Simulation summary

Q: What does RPBE//r2SCAN+rVV10 give for the reaction O(g) → O(surface) on tungsten (110) surface, bare before adsorption, with 1.2 × 10¹⁴ O atoms/cm² adsorbed (0.85 nm² cell) (remark: r2SCAN+rVV10 missed its lab check)?
A: The mean ΔE_rxn from zero up to this coverage is -6.71 eV.

Q: What does r2SCAN+rVV10//rev-vdW-DF2 give for the surface reaction SiHCl2_ads → SiCl2_ads + H_ads on NiSi(111), Ni/Si termination (remark: the same calculation in rev-vdW-DF2 missed its lab check)?
A: The Ea from the adsorbed reactant is 0.34 eV.

Q: What does harmonic transition-state theory on rev-vdW-DF2 give for the elementary step SiHI* + * → SiI* + H* on C54-TiSi2(111) with Si termination (remark: this method missed its lab check on barriers)?
A: The log10(k1/s⁻¹), forward step, T = 200 °C is 8.1, the log10(k1/s⁻¹), forward step, T = 300 °C is 9.0, the log10(k1/s⁻¹), forward step, T = 400 °C is 9.6 and the log10 of the site-normalized backward rate constant in s⁻¹ at unit coverages, 300 °C is 9.1.

Q: What does ωB97M-V//ωB97X-D3(BJ) give for the gas-phase protolysis WF6 + CH3OH → W(CH3O)F5 + HF (remark: this method missed its lab check on activation energies)?
A: The activation enthalpy at 298 K relative to the separated reactants on the singlet surface is 53.2 kJ mol⁻¹.

Q: What does DFT-r2SCAN give for a freestanding [100]-oriented nanowire, 0.78 nm in diameter, of TaP (tantalum phosphide) (No. 109) (10 atoms per repeat, as Ta5P5)?
A: The fraction of bulk bonds broken in the ideal cut (bond cutoff 3.03 Å) is 27 % and the fraction of undercoordinated atoms in the ideal bulk-cut structure is 80 %.

Task: estimate the DFT-HSE06 result for Pca2_1 Hf0.5Zr0.5O2:(Gd,Sc) with 6.25% Gd and 6.25% Sc on the cation sublattice and 3.12% charge-compensating V_O on the O sublattice (stress-free, one quasi-random Hf14Zr14Gd2Sc2O62 cell) (remark: the polar phase is strongly distorted).
Answer: one third of the trace of the static dielectric tensor at fixed strain 25.7, static k value along the long a-axis at fixed strain 20.6, clamped static relative permittivity along b 26.0 and clamped static relative permittivity along the polar axis c 30.6

Q: What does transition-state theory on HSE06-D3(BJ)//r2SCAN+rVV10 give for the reaction C4H10O3P* + H2 → BuPO3H2 + H* at a full inhibitor layer of butylphosphonic acid (bound by BuPO3H2 + OH* → PC4H10O3* + H2O; 5.4 per nm²) on a-Al2O3 with an OH site density of 7.2 sites/nm² (1.11 nm² cell, gas at 10 Pa) (remark: r2SCAN+rVV10 missed its lab check on layers' densities and losses; one patch of a glass that a learned potential made; other bonds change too; the reference surface relaxed to a lower form; the slab has a lower form)?
A: The Arrhenius activation energy for desorption of the gaseous product at 250 °C is 1.01 eV and the common logarithm of k_des in s⁻¹ for the volatile product at 250 °C is 12.6.

Q: What does r2SCAN-D4//ωB97X-D3(BJ) give for the Br⁻ + SeO2Br⁺ (rearranged) ion-pair channel of gas-phase SeO2Br2 under electron impact (remark: not checked against measurements)?
A: The 0 K thermochemical threshold energy is 7.40 eV.

Q: What does PBE0-D3(BJ)//ωB97X-D3(BJ) give for the gas-phase dissociative ionization e⁻ + Al(OAc)3 → Al(OAc)2⁺ + OAc + 2 e⁻ (remark: not checked against measurements)?
A: The 0 K thermochemical threshold energy is 11.18 eV.

Task: estimate the CCSD(T)//ωB97X-D3(BJ) result for dissociative electron attachment to gas-phase Ru(O)H yielding RuO⁻ + H (remark: not checked against measurements; some of this molecule's thresholds have a large triples correction).
Answer: 0 K thermochemical threshold energy 1.33 eV

Task: estimate the PBE0-D3(BJ)/SMD//B3LYP-D4 with no outer waters result for the aqueous conversion of [Ga(C2H3O2)2(H2O)4]⁺ (octahedral, singlet, ligand bound by 2 carboxyl O) to [Ga(C2H3O2)2(H2O)3]⁺ (octahedral, singlet, ligand bound by 3 carboxyl O) (balanced by liquid water; ligand, in any protonation state: acetate) (remark: not checked against measurements).
Answer: ΔG°(25 °C) 6.8 kJ mol⁻¹

Q: What does CCSD(T)//ωB97X-D3(BJ) give for the ligand redistribution TiCl4(g) + AlI3(g) → TiCl3I(g) + AlClI2(g) (remark: not checked against measurements)?
A: The heat of reaction ΔH at 298 K is -4.2 kJ mol⁻¹.

Q: What does optB88-vdW//rev-vdW-DF2 give for the reaction Mo((CH3)3CN)2(N(CH3)2)* → Mo((CH3)3CN)(N(CH3)2)* + (CH3)3CN* on Si-terminated hexagonal MoSi2(10-11) (remark: the same calculation in rev-vdW-DF2 missed its lab check)?
A: The Ea from the adsorbed reactant is 0.74 eV.

Q: What does HSE06 on r2SCAN geometries give for an O atom (bonded to 3 In and 1 Zn; 3.23 Å from the defect) at an O vacancy holding one H (charge +1; as H on metal; the missing O was bonded to 3 In and 1 Zn; nearest metals In at 2.0 Å, In at 2.3 Å, In at 2.5 Å, Zn at 2.6 Å and Zn at 2.6 Å) in amorphous In-Zn mixed oxide with a molar In-to-Zn ratio of 1:1 (remark: such values missed their lab check; a learned potential made the glass)?
A: The C_Q (e²qQ/h) of ¹⁷O is 2.23 MHz.

Task: estimate the DFT-r2SCAN result for wurtzite AlN co-doped with Mg (16.7% of cation sites) and Ti (16.7% of cation sites) ((0001) film at -1% biaxial strain, one quasi-random Al32Mg8Ti8N48 cell, single domain) (remark: not checked against measurements).
Answer: e33 1.53 C m⁻², e31 -0.61 C m⁻², e15 -0.28 C m⁻² and piezoelectric stress constant e31,f of a clamped thin film -1.24 C m⁻²

Q: What does PBEsol at r2SCAN's lattice give for Ga_Si–C_Si in α-quartz SiO2 (No. 154) (charge 0, C1 symmetry, local vibrational mode: the 2nd highest of 2) (remark: its lab check passed, but had no case like this)?
A: The harmonic frequency is 1375 1/cm.

Q: What does RPBE-D3//r2SCAN+rVV10 give for SiCl4 adsorbed on bare monoclinic HfO2(-111) (coverage 0.76 per nm², reacted: split into SiCl3 (on Hf and O) and Cl (on Hf), 1 Si-Cl bond opened) (remark: not checked against measurements; other products may be lower)?
A: The energy change on reactive adsorption of the gas-phase molecule (negative if exothermic) is -2.16 eV.

Task: estimate the harmonic transition-state theory on optB88-vdW//rev-vdW-DF2 result for SiH2I2* → SiH2I* + I* on Mo(321) (remark: the same calculation in rev-vdW-DF2 missed its lab check on barriers; it probably has a faster way to split; no saddle, as the path falls straight to the products; a reactant or product has no intact minimum; further bonds break past the saddle).
Answer: log10 of the site-normalized backward rate constant in s⁻¹ at unit coverages, 300 °C 11.8

Q: What does r2SCAN on HSE06 geometries give for Ga_i in zincblende GaP (No. 216) (charge +2, spin 1/2, about Td symmetry, nucleus: P with 4 Ga at 2.33 to 2.37 Å, 4.57 Å from the atom with the most spin, mean of 12 alike)?
A: The N↑ − N↓ in the atom's Voronoi cell is 0.007 electrons.

Task: estimate the scalar-relativistic Hartree-Fock result for an isolated pair of neutral Ar and Au atoms (lowest electronic state found, relative to the separate atoms) (remark: not checked against measurements).
Answer: V(r = 1.3 Å) 44.81 eV, V(r = 1.4 Å) 30.14 eV, V(r = 1.5 Å) 20.30 eV, V(r = 1.6 Å) 13.72 eV, V(r = 1.8 Å) 6.432 eV and V(r = 2 Å) 3.212 eV

Q: What does LAK on r2SCAN geometries give for an In atom (bonded to 6 O; 3.76 Å from the defect) at an O vacancy (charge +2; the missing O was bonded to 3 In; nearest metals In at 2.5 Å, In at 2.5 Å, In at 2.5 Å, In at 3.3 Å and Zn at 3.4 Å) in amorphous In-Ga-Zn oxide (In:Ga:Zn = 2:1:2) (remark: such values missed their lab check, which had only other elements; a learned potential made the glass; includes a lasting rearrangement of the glass)?
A: The indium-115 quadrupolar coupling C_Q is -222 MHz.

Task: estimate the PBE0-D3(BJ)/SMD//B3LYP-D4 result for the aqueous cleavage of the Si-O bond of SiF-O at a corner of the cage Si4O6, whose other corners bear H (a cluster model of SiO2) by F⁻ (3 further explicit waters, etchant at 1 mol/L, associative path) (remark: this method missed its lab check; rough, as its top isn't a saddle).
Answer: largest free energy barrier at 25 °C measured from the reactants or any preceding minimum 40.2 kJ mol⁻¹ and log10(k_Eyring/s⁻¹) per bond at 25 °C with 1 mol/L etchant 5.7

Q: What does LC-ωPBE give for a dangling bond of Si3≡Si• type near the Si(001)/HfO2 interface (0.7 Å into the Si from interface 2, the lower (001) face of Si against HfO2, total charge 0, reaction: Si• + HCl → Si-Cl + H) (remark: one path at one site in one model; the bonds that change differ from those named; the released atom ends up bonded, not free; an end point may not be fully relaxed; the products have a lower arrangement; not checked against measurements)?
A: The EFS − E(DB⁰) − E(HCl, gas) is -0.59 eV.

Q: What does r2SCAN+rVV10 give for interstitial Ni inside the layer in free-standing monolayer 2H-WSe2 (remark: the same atoms are lower as another defect; such values missed their lab check)?
A: The E(0/−) - E_VBM is 1.82 eV, the E_CBM - E(0/−) is -0.12 eV and the defect level ε(0/-1) with respect to the vacuum level is -3.53 eV.